1. Hf9Ni11 [I4/m, #87], at the r2SCAN equilibrium geometry: r²SCAN + Boltzmann transport with a constant mean free path (remark: this method missed its lab check; the bands' parts of the mean Hall coefficient nearly cancel, so unequal scattering could change even its sign) ordinary RH at 295 K (H ∥ a, low-field limit, negative if electron-like) 2.11 ×10⁻¹⁰ m³/C, RH (ordinary, B → 0, B ∥ c, T = 295 K, negative if electron-like) 8.57 ×10⁻¹⁰ m³/C, 295 K ordinary Hall coeff. (low field, avg. over directions, − for electrons, + for holes) 4.26 ×10⁻¹⁰ m³/C
2. BaNi2Ge2 [I4/mmm], r2SCAN structure: HSE06 + Boltzmann transport with a constant relaxation time (remark: the same calculation in r2SCAN missed its lab check on Hall coefficients for a constant mean free path; so anisotropic that a polycrystal's value can lie far from the mean) ordinary RH at 295 K (H ∥ a, low-field limit, negative if electron-like) 1.72 ×10⁻¹⁰ m³/C, RH (ordinary, B → 0, B ∥ c, T = 295 K, negative if electron-like) 1.15 ×10⁻¹⁰ m³/C, 295 K ordinary Hall coeff. (low field, avg. over directions, − for electrons, + for holes) 1.53 ×10⁻¹⁰ m³/C